Simulation summary

r2SCAN on r2SCAN+rVV10 geometries run on dehydrated a-SiO2 (strained, exposed Si sites, 1.4 free OH nm⁻²), C atom (in C11H13Hf; bonded to H, 2 C and Hf; one of 10 alike) of reacted HfCp2Me2 (split into C11H13Hf (on O) and CH3 (on Si)), coverage 0.69 per nm² (remark: one small patch, and a learned potential made the glass; the surface is metastable, as it has a lower form; other products may be lower) finished: Bader charge of C (ground state) = -0.17 e, Bader charge of C (with the core hole, counting its charge) = -1.26 e, adsorbate's gain of Bader electrons with the core hole (which overstates the charge transfer) = 0.10, range of the initial-state C 1s shifts over the like atoms (highest less lowest) = 0.39 eV